First-principles data

[GGA-PBE] HfGe2Si3N8 (Cm) (remark: doubtful: the cell and its end members may not have kept one structure): formation energy referenced to the Imm2 phases of Ge3Si3N8 and Hf3Si3N8 = 73.96 meV/atom
[DFT-LDA] Hf2GeSi3N8 (Cm) (remark: doubtful: it includes the strain energy of another functional's geometry): formation energy referenced to the Imm2 phases of Ge3Si3N8 and Hf3Si3N8 = 68.38 meV/atom